{"formula": "H interstitial in amorphous In-Sn-Zn-O (In:Sn:Zn = 3:1:2)", "case": "averaged over sites", "xc": "hybrid DFT (HSE06)", "remark": "a learned potential made the glass; not checked against measurements; the RPA puts such levels lower in energy", "transition level below conduction band (+1/-1, counting only the hydride at -1) [eV]": -1.23}
{"formula": "Cl_O in a-InGaZnO4 (cooling rate 270 K/ps)", "case": "O site with d(O–Ga) = 1.82 Å and d(O–In) = 2.14, 2.32 Å in the defect-free cell", "xc": "HISS", "remark": "a learned potential made the glass; not checked against measurements; one site in one model; one of its charges may have a lower form; includes a lasting rearrangement of the glass", "transition level below conduction band (+1/-1) [eV]": -0.28}